DFT results

Within DFT (PBEsol), a (100) slab of zirconium gallium oxide Zr3GaO [Cmcm, no. 63] (3.5 Å slab) is found to have a work function of 3.59 eV.